First-principles data

Task: estimate the r²SCAN result for an O atom (bonded to 2 In and 1 Zn at 1.91 to 2.13 Å) in amorphous InGaZnO4 with a low mass density of 5.24 g cm⁻³ (defect-free, quenched sample 8) (remark: such values missed their lab check; a learned potential made the glass).
Answer: oxygen-17 quadrupolar coupling C_Q 2.58 MHz and electric-field-gradient (EFG) asymmetry η 0.12

Task: estimate the r²SCAN on r²SCAN+rVV10 geometries result for a free-standing (111) slab of polar orthorhombic (Pca21) HfO2 with 5 cation layers (polar axis c, 1×2 cell, with 1 × (F⁻ added on the positive face and O replaced by F on the negative face) per 90 Å² cell) (remark: not checked against measurements).
Answer: parent bulk phase energy with the monoclinic (P21/c) bulk set to zero 61.7 meV per cation and ΔE_vac (P+ surface minus P− surface) -0.71 eV

Q: What does transition-state theory on ωB97M-V//r²SCAN+rVV10 give for the reaction O-H* + RuO4 → O-RuO3(OH)* on amorphous SiO2 with 4.1 OH per nm² (1.45 nm² cell, gas at 10 Pa) (remark: r2SCAN+rVV10 missed its lab check on sticking probabilities; its electronic state is in doubt; one patch of a glass that a learned potential made; the slab has a lower form)?
A: The Arrhenius activation energy at 250 °C, relative to the adsorbed state is 1.44 eV, the log10(k/s⁻¹) from the adsorbed state at 250 °C is -2.8, the log10(k_rev/s⁻¹) at 250 °C is 10.5 and the log10 of the site-normalised forward rate (s⁻¹) at 250 °C, reverse step neglected is -8.9.